Simulation summary

Compound; Symmetry; System; Functional; Calculated largest energy gap near the Fermi level [eV]; Calculated gap between the highest occupied and lowest unoccupied levels [eV]
Sr2Bi2O2Te3; C2/m; neutral O vacancy, 27-atom cell; PBEsol; 0.377; 0.377